Calculated properties

Calculations on SrPb2SnTe4 (space group P2/m) with DFT-r2SCAN yield a ρ of 6.681 g/cm^3, a ⟨dNN⟩ of 3.257 Å, a unit-cell edge length a of 8.015 Å, a cell parameter along the b axis of 4.627 Å, a unit-cell edge length c of 8.039 Å and a ∠(a, c) of the conventional cell of 109.4 degrees.
With DFT-r2SCAN, we obtain for Mg3Zn3GeSe8 (space group C2/m, #12) a ρ of 5.189 g/cm^3, a ⟨dNN⟩ of 2.629 Å, a unit-cell edge length a of 10.74 Å, a cell parameter along the b axis of 10.76 Å, a unit-cell edge length c of 7.573 Å and a ∠(a, c) of the conventional cell of 134.6 degrees.
With DFT-PBEsol, we obtain for CoSi (space group R-3m, #166) a ρ of 6.067 g/cm^3, a ⟨dNN⟩ of 2.258 Å, a unit-cell edge length a of 3.727 Å, a unit-cell edge length c of 11.88 Å and an average of the 4 shortest interatomic distances from the Co site of 2.298 Å. Experiment gives CoSi (P213) a density of 6.57 g/cm³.
With DFT-r2SCAN, we obtain for AgCuIn2SeSTe2 (space group P1, #1) a ρ of 5.661 g/cm^3, a ⟨dNN⟩ of 2.485 Å, a unit-cell edge length a of 6.082 Å, a cell parameter along the b axis of 6.102 Å, a unit-cell edge length c of 7.412 Å and a mean separation ⟨d⟩ between selenium and its 4 closest neighbors of 2.617 Å.
With DFT-r2SCAN, we obtain for Ag2Pd3Zn (space group P4/mmm, #123) a ρ of 10.83 g/cm^3, a ⟨dNN⟩ of 2.689 Å, a unit-cell edge length a of 2.938 Å, a unit-cell edge length c of 10.67 Å and an average of the 14 shortest interatomic distances from the Ag site of 2.962 Å.
With DFT-r2SCAN, we obtain for Ta4MoPd (space group P4/mmm) a ρ of 15.01 g/cm^3, a ⟨dNN⟩ of 2.796 Å, a unit-cell edge length a of 3.242 Å, a unit-cell edge length c of 9.748 Å and an average of the 14 shortest interatomic distances from the Ta site of 2.998 Å.
Calculations on TaHfC2 (space group R3m) with DFT-PBEsol yield a ρ of 13.47 g/cm^3, a ⟨dNN⟩ of 2.234 Å, a unit-cell edge length a of 3.151 Å, a unit-cell edge length c of 16.50 Å and an average of the 6 shortest interatomic distances from the Hf site of 2.334 Å. Experiment gives Ta0.5Hf0.5C (alloy, rock salt, Fm-3m) a density of 13.6 g/cm³ (X-ray diffraction).
With DFT-r2SCAN, we obtain for NaSrP (space group F-43m, #216) a ρ of 2.701 g/cm^3, a ⟨dNN⟩ of 3.046 Å, a unit-cell edge length a of 7.035 Å and an average of the 8 shortest interatomic distances from the P site of 3.046 Å.
Calculations on TaZrMo2P4 (space group Pmm2) with DFT-r2SCAN yield a ρ of 7.749 g/cm^3, a ⟨dNN⟩ of 2.495 Å, a unit-cell edge length a of 3.323 Å, a cell parameter along the b axis of 6.574 Å, a unit-cell edge length c of 5.768 Å and an average of the 6 shortest interatomic distances from the Zr site of 2.578 Å.
Calculations on N4S5 (space group P2_1, #4) with r2SCAN+D3(BJ) yield a ρ of 2.045 g/cm^3, a ⟨dNN⟩ of 1.568 Å, a unit-cell edge length a of 5.745 Å, a cell parameter along the b axis of 10.45 Å, a unit-cell edge length c of 6.015 Å and a ∠(a, c) of the conventional cell of 103.3 degrees.
Calculations on KGaAsH (space group P3m1, #156) with DFT-r2SCAN yield a ρ of 3.611 g/cm^3, a ⟨dNN⟩ of 2.081 Å, a unit-cell edge length a of 4.059 Å, a unit-cell edge length c of 5.955 Å and an average of the 3 shortest interatomic distances from the K site of 2.576 Å.
Calculations on ThIn2F6 (space group P-62m, #189) with DFT-r2SCAN yield a ρ of 6.148 g/cm^3, a ⟨dNN⟩ of 2.438 Å, a unit-cell edge length a of 6.838 Å, a unit-cell edge length c of 3.839 Å and a mean separation ⟨d⟩ between indium and its 9 closest neighbors of 2.901 Å.